gallium nitride (GaN), Mg-Mn pair (Mg_Ga–Mn_Ga), charge -1, spin 2, about Cs symmetry, nucleus: Mn with 4 N at 1.89 to 2.02 Å, part of the defect and with the most spin
functional: r2SCAN on HSE06 geometries
remark: not checked against measurements
⁵⁵Mn NQCC (eQV_zz/h): 50.9 MHz